Computed values

1. KScO2 [P63/mmc]: LDA ΔHf -3.12 eV/atom